Computed values

With r²SCAN, we obtain for EuCoRh4P2 [Immm] a DOS within ~0.2 eV of EF of 0.907 states/eV per atom, a DOS spin polarization near EF of 31.70 % and a largest local spin magnetic moment μ_spin of 6.678 Bohr magnetons. Calculations on Ni7V [Fm-3m, no. 225] with PBEsol+SOC yield a DOS within ~0.2 eV of EF of 1.308 states/eV per atom, a largest local spin magnetic moment μ_spin of 0.526 Bohr magnetons and a maximum absolute site-resolved orbital moment m_orb of 0.057 Bohr magnetons.